compound & symmetry & functional & result & measured \\
\hline
Ca$_{2}$Ru$_{4}$ZnGe$_{3}$ & I4/mmm & r2SCAN & D$_{calc}$ 7.11 g cm⁻³; E$_{coh}$ 4.62 eV per atom; DOS(E$_{F}$) 0.70 per eV per atom & - \\
RbZnUTe$_{3}$ & Cmcm & r2SCAN & D$_{calc}$ 5.81 g cm⁻³; energy above the convex hull of competing phases 6 meV atom⁻¹; E$_{coh}$ 3.47 eV per atom & - \\
ErZnAsO & P4/nmm & r2SCAN & D$_{calc}$ 7.99 g cm⁻³; energy above the convex hull of competing phases -15 meV atom⁻¹ & - \\
NaLi$_{2}$Mg$_{2}$F$_{7}$ & I4/mmm & r2SCAN & D$_{calc}$ 2.87 g cm⁻³; E$_{coh}$ 4.59 eV per atom & - \\
Li$_{3}$Sr$_{4}$H$_{12}$ & I4/mmm & r2SCAN & D$_{calc}$ 3.03 g cm⁻³; E$_{coh}$ 2.60 eV per atom; DOS(E$_{F}$) 0.049 per eV per atom & - \\
Rb3LiSb4O12 & R3 & r2SCAN & D$_{calc}$ 4.72 g cm⁻³; energy above the convex hull of competing phases 25 meV atom⁻¹; E$_{coh}$ 4.15 eV per atom & - \\
MoCl$_{3}$ & Pmmn & r2SCAN+rVV10 & D$_{calc}$ 3.47 g cm⁻³; E$_{coh}$ 3.71 eV per atom & MoCl3 (α, C2/m): density 3.74 g/cm³ \\
Co$_{2}$SiSe$_{3}$ & P2$_{1}$ & r2SCAN+rVV10 & D$_{calc}$ 6.90 g cm⁻³; energy above the convex hull of competing phases 126 meV atom⁻¹; E$_{coh}$ 4.11 eV per atom; DOS(E$_{F}$) 0.03 per eV per atom & - \\